{"compound": "4H-silicon carbide", "space_group": "P63mc", "system": "Y_Si, 4H, Si(k) site, q = -1", "method": "GGA-PBEsol", "remark": "from a small supercell, whose images affect the defect strongly", "Y–C distance to the 3 nearest C neighbors [Å]": 2.19, "stretching force constant between yttrium and each of its 3 nearest carbon atoms [eV/Å²]": 12.5, "distance between Y and its 4th closest C neighbour [Å]": 2.23, "k_stretch(Y–C) for the 4th nearest C [eV/Å²]": 10.7}